Crystal; System; Functional; Remark; Result
the aqueous cleavage of the Si-N bond of Si(NH2)(OH)2-NHSiH3 (a cluster model of silicon nitride) by HF with H3PO4; 3 further explicit waters, etchant at 1 mol/L, its parts already together, associative path; ωB97M-V/C-PCM//B3LYP-D4; "this method missed its lab check; no saddle was found, so a constrained structure stands in for it"; Gibbs energy of the sixth transition state relative to the separated reactants (Si-N breaks, 25 °C) -30.8 kJ/mol
oxalic acid cleavage of the Ge-O bond in Ge(OH)3-OGe(OH)3, a cluster model of GeO2, in aqueous solution; 1 M etchant, 3 more waters treated explicitly, associative channel; LC-ωPBE-D3(BJ)/SMD//B3LYP-D4; "this method missed its lab check; the vibrations don't confirm a saddle"; Gibbs energy of the sixth transition state relative to the separated reactants (Ge-O breaks, 25 °C) 36.8 kJ/mol